First-principles data

Q: What does DFT-PBEsol give for NiRhCuAl (Pmm2)?
A: The cell volume per atom is 12.3 Å3/atom.

Task: estimate the SevenNet-l3i5 (machine-learned potential) result for a neutral N-on-Ga antisite defect (N_Ga) in gallium(III) nitride (36-atom supercell, Ga-rich conditions).
Answer: formation enthalpy 7.75 eV